Simulation summary

Compound & Space group & Case & Functional & Remark & Result \\
\hline
SnBiSbTe4 & - & sheet & PBE & - & theoretical E$_g$ 0.7 eV \\
InGaAsSb & R3m & (11-20) surface, 8.8 Å film & PBE & - & mean nearest-neighbor separation 2.575 angstrom; z$_{max}$ − z$_{min}$ of the slab's atomic positions 7.202 angstrom; shortest nearest-neighbor distance 2.455 angstrom \\
Al$_3$Ga$_2$AsSb$_4$ & Imm2 & (100) surface plane, 6.5 Å film & PBE & doubtful: the gap is so narrow that the bands may be crossed or inverted & theoretical E$_g$ 0.0 eV \\
Zr$_2$Hf$_2$Si$_4$SeS$_3$ & I4mm & - & PBE & - & E$_{form}$ -1.1 eV/atom \\